[r2SCAN meta-GGA] tetragonal CaPdAuSi2 (No. 119): principal EFG component Vzz at the Ca site = -0.10 ×10²¹ V/m², quadrupole asymmetry parameter for calcium = 0.00, magnitude of the Ca quadrupole coupling constant = 0.103 MHz, frequency of the uppermost Ca NQR line = 0.022 MHz, principal EFG component Vzz at the Pd site = 1.17 ×10²¹ V/m², quadrupole asymmetry parameter for palladium = 0.00
[r2SCAN meta-GGA] hexagonal CaMgIn (No. 189): elastic shear modulus = 29.6 GPa, Young's modulus (Y) = 71.0 GPa, Poisson coefficient = 0.20, density ρ = 3.69 g/cm^3, bulk modulus under hydrostatic loading = 38.2 GPa, Ranganathan–Ostoja-Starzewski anisotropy index = 0.92